{"compound": "Si-I", "system": "pair made of Cu in an interstitial position and a substitutional In impurity, charge 0", "method": "r2SCAN", "remark": "such values missed their lab check; one k-point can split like atoms by about 0.3 eV; the frozen core may make Si's shifts 10 to 20% too large", "mean initial-state Si 2p binding energy shift of 2 atoms at 2.1 Å from the defect centre, relative to the pristine crystal [eV]": -0.19, "mean initial-state Si 2p binding energy shift of 3 atoms at 3.1 Å from the defect centre, relative to the pristine crystal [eV]": 0.13, "initial-state Si 2p core-level shift ΔEB with respect to the perfect crystal for the atom at 3.2 Å from the defect centre [eV]": 0.13, "mean initial-state Si 2p binding energy shift of 2 atoms at 3.4 Å from the defect centre, relative to the pristine crystal [eV]": -0.46, "mean initial-state Si 2p binding energy shift of 2 atoms at 3.5 Å from the defect centre, relative to the pristine crystal [eV]": 0.27, "initial-state Si 2p core-level shift ΔEB with respect to the perfect crystal for the atom at 4.2 Å from the defect centre [eV]": 0.23}
{"compound": "beta-Si₃N₄", "system": "pair made of a C-for-N substitution and a C-for-N substitution, charge 0, on the N site with 3 Si at 1.73 Å", "method": "r2SCAN", "remark": "such values missed their lab check; the frozen core may make Si's shifts 10 to 20% too large", "mean initial-state Si 2p binding energy shift of 6 atoms at 2.3 Å from the defect centre, relative to the pristine crystal [eV]": -0.28}
{"compound": "4H-SiC", "space_group": "P63mc", "system": "B on Si's site next to interstitial F, 4H polytype, charge 0, on the Si site with 4 C at 1.89 to 1.90 Å", "method": "r2SCAN", "remark": "such values missed their lab check", "initial-state Si 2p core-level shift ΔEB with respect to the perfect crystal for the atom at 3.0 Å from the defect centre [eV]": 0.07, "mean initial-state Si 2p binding energy shift of 2 atoms at 3.1 Å from the defect centre, relative to the pristine crystal [eV]": -0.01, "initial-state ΔEB(Si 2p), defective minus perfect crystal, for a single atom 3.3 Å from the defect centre (lower signed value of 2 site types there) [eV]": -0.36, "initial-state Si 2p core-level binding energy shift relative to the pristine crystal for an atom 3.3 Å from the defect center (higher value of 2 inequivalent site types at that distance) [eV]": -0.20, "initial-state C 1s core-level shift ΔEB with respect to the perfect crystal for the atom at 3.3 Å from the defect centre [eV]": 0.17, "mean initial-state C 1s binding energy shift of 2 atoms at 3.4 Å from the defect centre, relative to the pristine crystal [eV]": 0.17}
{"compound": "alpha-quartz SiO₂", "space_group": "P3₂21, No. 154", "system": "pair made of a P-for-Si substitution and a B-for-Si substitution, charge 0", "method": "r2SCAN", "remark": "such values missed their lab check", "initial-state Si 2p core-level shift ΔEB with respect to the perfect crystal for the atom at 4.7 Å from the defect centre [eV]": 0.37, "initial-state O 1s core-level shift ΔEB with respect to the perfect crystal for the atom at 4.8 Å from the defect centre [eV]": -0.04}
{"compound": "HfSiO₄", "space_group": "I4₁/amd, No. 141", "system": "B-for-Si substitution, charge -1", "method": "r2SCAN", "remark": "such values missed their lab check; the frozen core may make Si's shifts 10 to 20% too large", "initial-state Si 2p core-level shift ΔEB with respect to the perfect crystal for the atom at 3.6 Å from the defect centre [eV]": -0.27}
{"compound": "Si2N2O", "space_group": "Cmc21", "system": "C on N's site next to a vacancy of O, charge +1", "method": "r2SCAN", "remark": "such values missed their lab check; the frozen core may make Si's shifts 10 to 20% too large", "initial-state Si 2p core-level shift ΔEB with respect to the perfect crystal for the atom at 1.3 Å from the defect centre [eV]": -0.07, "mean initial-state Si 2p binding energy shift of 2 atoms at 2.6 Å from the defect centre, relative to the pristine crystal [eV]": -0.19, "initial-state Si 2p core-level shift ΔEB with respect to the perfect crystal for the atom at 3.5 Å from the defect centre [eV]": 1.45, "initial-state Si 2p core-level shift ΔEB with respect to the perfect crystal for the atom at 4.2 Å from the defect centre [eV]": 0.86, "initial-state Si 2p core-level shift ΔEB with respect to the perfect crystal for the atom at 4.8 Å from the defect centre [eV]": 0.86}